According to HSE06 hybrid DFT, Al on Si's site next to Cl on C's site in 4H-SiC in P63mc (remark: shallow levels aren't counted) has a highest stable charge of 2 e and a lowest stable charge of -2 e.
At the HSE06 hybrid DFT level, the complex formed by an Y-on-Hf substitution and a La-on-Hf substitution (Y_Hf–La_Hf) in monoclinic HfO2 (remark: the host may rearrange around La_Hf–Y_Hf(+1); a lower state of La_Hf–Y_Hf(+1) may be missing; shallow levels aren't counted) shows a highest stable charge of 1 e.